{"compound": "wurtzite CdSe (P63mc) with Br on 6.25% of the Se sites (1.1×10²¹ cm⁻³)", "system": "periodic array of neutral dopants, at the undoped r2SCAN+rVV10 lattice, no spin-orbit coupling", "method": "DFT (r2SCAN)", "remark": "not checked against measurements", "number of free electrons per dopant atom": 1}
{"compound": "W-doped InGaZnO4 (R3m, 4% of Ga sites, 4.9×10²⁰ cm⁻³)", "system": "Ga and Zn separated into different layers, periodic neutral dopants, undoped r2SCAN lattice parameters, site sym. 3m, w/o SOC", "method": "TASK on r2SCAN geometries", "remark": "not checked against measurements; another form is close in energy, and other methods may prefer it; one dopant per cell can't show mixed charge states", "number of free electrons per dopant atom": 1}
{"compound": "ZnO:B (P6₃mc) with [B] = 5.9×10²⁰ cm⁻³ (1.39% of Zn sites)", "system": "neutral dopants on a regular lattice, r2SCAN cell of the dopant-free crystal, SOC off", "method": "TASK on r2SCAN geometries", "remark": "not checked against measurements", "number of free electrons per dopant atom": 1}
{"compound": "GaN:Zr (P6₃mc) with [Zr] = 6.1×10²⁰ cm⁻³ (1.39% of Ga sites)", "system": "neutral dopants on a regular lattice, r2SCAN cell of the dopant-free crystal, SOC off", "method": "TASK on r2SCAN geometries", "remark": "not checked against measurements", "number of free electrons per dopant atom": 1}
{"compound": "ZnO:As (P6₃mc) with [As] = 5.9×10²⁰ cm⁻³ (1.39% of Zn sites)", "system": "neutral dopant superlattice, lattice fixed at the undoped r2SCAN value, C_s site, without SOC", "method": "TASK on r2SCAN geometries", "remark": "not checked against measurements; another form is close in energy, and other methods may prefer it; one dopant per cell can't show mixed charge states", "number of free electrons per dopant atom": 1}
{"compound": "Se-doped AlP (F-43m, 3.8×10²⁰ cm⁻³, 1.56% of P sites substituted)", "system": "neutral dopants on a regular lattice, r2SCAN cell of the dopant-free crystal, SOC off", "method": "LAK on r2SCAN geometries", "remark": "not checked against measurements", "number of free electrons per dopant atom": 1}
{"compound": "SrTiO3 in the cubic Pm-3m structure with 6.25% of the Sr atoms replaced by Y (1.0×10²¹ cm⁻³)", "system": "neutral dopants on a regular lattice, r2SCAN cell of the dopant-free crystal, SOC off", "method": "HSE06 on r2SCAN geometries", "remark": "not checked against measurements; forms that distort the whole host were lower", "number of free electrons per dopant atom": 1}
{"compound": "AlN (P63mc) with O on 2.78% of the N sites (1.3×10²¹ cm⁻³)", "system": "periodic array of neutral dopants, at the undoped r2SCAN lattice, no spin-orbit coupling", "method": "TASK on r2SCAN geometries", "remark": "not checked against measurements", "number of free electrons per dopant atom": 1}
{"compound": "InGaZnO4 (R3m) with Sb on 4% of the Zn sites (4.9×10²⁰ cm⁻³)", "system": "crystal with Ga and Zn in separate layers, periodic array of neutral dopants, at the undoped r2SCAN lattice, site symmetry m, no spin-orbit coupling", "method": "DFT (r2SCAN)", "remark": "not checked against measurements; one dopant per cell can't show mixed charge states", "number of free electrons per dopant atom": 1}
{"compound": "R-3c α-Ga2O3 with 1.56% Si_Ga (Si concentration 6.5×10²⁰ cm⁻³)", "system": "neutral dopants on a regular lattice, r2SCAN cell of the dopant-free crystal, SOC off", "method": "TASK on r2SCAN geometries", "remark": "not checked against measurements", "number of free electrons per dopant atom": 1}
{"compound": "cubic In2O3 (space group Ia-3) in which Re replaces 3.12% of the In atoms (9.5×10²⁰ cm⁻³)", "system": "dopants: neutral and periodic, site neighbors: 6 O, lattice: undoped r2SCAN, site symmetry: -3, SOC: off", "method": "LAK on r2SCAN geometries", "remark": "not checked against measurements; one dopant per cell can't show mixed charge states", "number of free electrons per dopant atom": 1}
{"compound": "β-phase Ga2O3 (C2/m) doped on Ga sites to Ce/(Ce + Ga) = 1.67 at.% (6.3×10²⁰ Ce atoms/cm³)", "system": "ordered array of neutral impurities, 6 nearest-neighbor O, pure host's r2SCAN lattice, spin-orbit coupling neglected", "method": "TASK on r2SCAN geometries", "remark": "not checked against measurements; one dopant per cell can't show mixed charge states; dopant states pin the Fermi level, so the carrier count is an estimate", "number of free electrons per dopant atom": 0.24}
{"compound": "Zn2SnO4 (P4122) with Ti on 6.25% of the Zn sites (1.5×10²¹ cm⁻³)", "system": "periodic array of neutral dopants, site beside 6 O, at the undoped r2SCAN lattice, site symmetry 2, no spin-orbit coupling", "method": "HSE06 on r2SCAN geometries", "remark": "not checked against measurements; one dopant per cell can't show mixed charge states", "number of free electrons per dopant atom": 1}
{"compound": "Si-substituted GaAlAs2 (P-4m2, 12.5% of the Ga sublattice, dopant concentration 1.4×10²¹ cm⁻³)", "system": "non-SOC calculation, ordered alloy host at its undoped r2SCAN lattice constants, periodic neutral impurity array", "method": "TASK on r2SCAN geometries", "remark": "not checked against measurements", "number of free electrons per dopant atom": 1}
{"compound": "cubic BN (F-43m) with Sn on 3.12% of the B sites (2.7×10²¹ cm⁻³)", "system": "periodic array of neutral dopants, at the undoped r2SCAN lattice, no spin-orbit coupling", "method": "TASK on r2SCAN geometries", "remark": "not checked against measurements", "number of free electrons per dopant atom": 1}
{"compound": "2H-MoSe2 (P63/mmc) with a substitutional Re_Mo density of 6.7×10²⁰ cm⁻³ (4.17% of the Mo sublattice)", "system": "bulk layered host at its undoped r2SCAN+rVV10 lattice constants, regularly spaced neutral dopants, without spin-orbit effects", "method": "TASK on r2SCAN+rVV10 geometries", "remark": "not checked against measurements", "number of free electrons per dopant atom": 1}